Computed values

- La2Rh2In3 (C2/m), (100)-oriented surface, 9.4 Å film: HSE06 hybrid DFT N(E) within ~0.2 eV of E_F 0.579 states/eV per atom
- Ca4Ag3Ge (R-3m), neutral B interstitial, 32-atom cell, from the pure elements: DFT (PBEsol) defect formation energy 1.90 eV
- KHg2AlS4 (I222), neutral K interstitial, 32-atom cell, from the pure elements: r2SCAN+rVV10 defect formation energy -0.62 eV
- Sc2Ni6Si, slab cut parallel to the (0001) plane, about 11 Å thick (on the ordered crystal's own axes): rev-vdW-DF2 work function Φ 4.73 eV
- SrPO3F (strontium monofluorophosphate) (P2_1/c), neutral Sr vacancy, 24-atom cell, from the pure elements: r2SCAN+D4 defect formation energy 12.12 eV
- GeAsSe (C2/m), two-dimensional structure, 2 layers: HSE06+D3 average nearest-neighbour interatomic distance 2.400 angstrom, out-of-plane distance between the outermost atoms 9.249 angstrom, average interlayer spacing 5.855 angstrom
- Na4AgI5 (R-3m), (11-20)-oriented surface, 4.5 Å film: HSE06 hybrid DFT VBM depth below vacuum 6.17 eV
- rock-salt potassium chloride: AM05 G_VRH 9.34 GPa, Young's modulus (Voigt–Reuss–Hill average) 23.48 GPa, single-crystal elastic constant C11 36.62 GPa, single-crystal elastic constant C12 5.89 GPa, single-crystal elastic constant C44 6.61 GPa, ν_H 0.257 [experimental value: shear modulus = 9.4 GPa (sylvite, single crystal, 298 K), Young's modulus = 24.1 GPa, C11 = 40 GPa (NaCl type, single crystal), C12 = 6.8 GPa (single crystal, 298 K), C44 = 6.3 GPa (cubic, single crystal), Poisson's ratio = 0.276 (rock salt, single crystal, 297 K, Hill average of single-crystal elastic constants, resonance)]
- Sc6TeS4 (C2/m): r2SCAN+SOC (remark: doubtful: the cell and its end members may not have kept one structure) Sc6S5–Sc6Te5 mixing energy (C2/m endmembers as reference) 24.20 meV/atom
- Ag4CuNiAl2Te8 (C2): r2SCAN meta-GGA (remark: doubtful: it includes the strain energy of another functional's geometry) ΔH_f -0.20 eV per atom
- MgYAlGe2 (P3m1), (11-20)-oriented surface, 6.4 Å film: r2SCAN meta-GGA E_surf 1.18 J m⁻²
- Mg2Ag5Cu (Pbam), Au at the Mg position, 1 in 8: optB86b-vdW (remark: doubtful: it includes the strain energy of another functional's geometry) substitution energy 0.39 eV
- InTeS (Cmcm): DFT (PBEsol) ΔH_f -0.35 eV per atom
- KLiS (P63/mmc), (11-20) surface, 4.2 Å film: DFT-LDA CBM depth below vacuum 1.82 eV
- Ti4SnC2Se (P-6m2): DFT (PBEsol) calculated bandgap energy 0.00 eV
- YB6 (yttrium hexaboride) (Pm-3m), Ta at the Y position, 1 in 4: r2SCAN meta-GGA N(E) within ~0.4 eV of E_F 0.162 states/eV per atom